First-principles data

orthorhombic BeSiN2 (space group Pna21), (100) surface, 10.0 Å film by WC (remark: doubtful: it includes the strain energy of another functional's geometry) -> surface energy γ 2.79 J m-2
V7Ni6 (space group R-3m), Fe substituting for V (6-fold site), 1 in 28 by r²SCAN+rVV10 -> density of electronic states g(E) within roughly 0.4 eV on either side of the Fermi level 1.155 states/eV per atom
GeBiSbTe4 (space group P2, monoclinic) by r²SCAN -> computed occupied-unoccupied gap 0.064 eV
Ag2Cu3NiSn2 (space group Pm, monoclinic), neutral Ag vacancy (next to 2 Ag, 4 Cu, 2 Ni and 4 Sn), 32 atoms per supercell by PBEsol -> density of electronic states g(E) within roughly 0.4 eV on either side of the Fermi level 0.390 states/eV per atom
NbNi4Ag (space group F-43m, cubic) by LDA -> volume 11.9 Å3/atom
TiRu2RhAl2 (space group P4mm) by PBEsol -> volume 13.6 Å3/atom
MgSiO3 post-perovskite (space group Cmcm, orthorhombic), Pd-on-Mg substitution, sublattice concentration 1/12 by HSE06 -> computed largest gap near EF 3.174 eV, computed occupied-unoccupied gap 3.174 eV, net μ_spin per cell 2 Bohr magnetons, maximum site-projected spin moment 1.335 Bohr magnetons; vs experiment: undoped MgSiO3 (enstatite, Pbca): band gap = 8.8 eV (300 K, normal-incidence specular reflectance)
Li2CaAg2As2 (space group R-3m, rhombohedral) by PET-OMAD-S (machine-learned potential) -> single-crystal elastic constant C44 19.07 GPa, Poisson's ratio νH in the Hill approximation 0.284, longitudinal sound speed in the polycrystalline material 4.065 km s⁻¹, transverse acoustic velocity vT in polycrystalline form 2.232 km s⁻¹, θD from elastic constants 281.7 K
NiPS (001) (space group P21/c, monoclinic), 10.9 Å thick by HISS -> workfunction 5.45 eV
AuAl (space group Pnma), Ag substituting for Au, 12.5% Ag by MS-PBEl (remark: doubtful: the cells may differ in a second way, such as a distortion that only some of them made, so their differences needn't come from the stated change) -> density of electronic states g(E) within roughly 0.4 eV on either side of the Fermi level 0.218 states/eV per atom
MnAsSe4 (space group P-1) by PBEsol+DMFT -> maximum long-time d-shell magnetic moment in the paramagnetic phase 2.785 Bohr magnetons, largest instantaneous d-electron local moment 3.106 Bohr magnetons
In2S2Se (space group R-3m, rhombohedral), atomically thin sheet, 1 monolayer by rMGGAC (remark: doubtful: the run may have ended in a false, metastable or unconverged electronic or spin state) -> valence band maximum below the vacuum level 7.26 eV